A C atom (in CH3; bonded to 3 H, and to Si of the surface) of reacted GaMe3 (split into C2H6Ga (on C) and CH3 (on Si)) on bare 4H-SiC(11-20) (coverage 0.93 per nm²) was studied in r²SCAN on r²SCAN+rVV10 geometries (remark: other products may be lower), where its Bader effective charge of carbon in the ground state equals -0.79 e, its Bader atomic charge q(C) in the core-hole final state, hole charge counted equals -1.42 e and its core-hole-induced increase in the adsorbate's Bader electron count (overestimates CT) equals 0.23. Within r²SCAN on r²SCAN+rVV10 geometries, a C atom (in COS; bonded to O and S, and to C of the surface) of reacted COS (turned into C2H3OS (with CH3 from the slab, on Si)) on SiO<sub>2</sub>(101) (α-cristobalite, OSiMe3: 2.4 nm⁻², OH: 2.4 nm⁻²) (coverage 0.61 per nm²) (remark: one of several forms of this termination; other products may be lower; less sure, as electrons probably drifted into a level that the hole pulls down) is found to have a Bader atomic charge q(C) in the core-hole final state, hole charge counted of -0.52 e and a core-hole-induced increase in the adsorbate's Bader electron count (overestimates CT) of 0.63.